Simulation summary

crystal  case  functional  remark  initial-state chemical shift of the Ga 1s binding energy from its mean in the defect-free film [eV]  initial-state chemical shift of the Ga 1s XPS binding energy from the same atom's defect-free value [eV]
amorphous InGaZnO4 of low density (5.53 g/cm³)  Ga atom (bonded to 4 O; 3.38 Å from the defect) at interstitial H (charge +1; as a hydroxyl; nearest metals Ga at 2.3 Å, Ga at 2.3 Å, Zn at 2.5 Å, In at 2.9 Å and In at 3.0 Å)  DFT-r2SCAN  not checked against measurements; a learned potential made the glass; includes a lasting rearrangement of the glass; without the cell's charged background, about 0.2 eV higher per unit of positive charge; with the core hole its sign may differ  0.51  0.23